Within HSE, an O vacancy near the interface of orthorhombic Hf0.5Zr0.5O2(100) on amorphous SiO2 (5.9 Å into the orthorhombic Hf0.5Zr0.5O2 from interface 1, at a site bonded to 1 Hf + 2 Zr) (remark: one site in one model; this method missed its lab check) is found to have a transition level above valence band of orthorhombic Hf0.5Zr0.5O2 (+2/+1) of 3.64 eV, a transition level below conduction band of orthorhombic Hf0.5Zr0.5O2 (+2/+1) of 1.93 eV, a transition level above valence band of amorphous SiO2 (+2/+1) of 4.29 eV, a transition level below conduction band of amorphous SiO2 (+2/+1) of 3.18 eV, a transition level above valence band of orthorhombic Hf0.5Zr0.5O2 (+1/0) of 4.08 eV and a transition level below conduction band of orthorhombic Hf0.5Zr0.5O2 (+1/0) of 1.49 eV.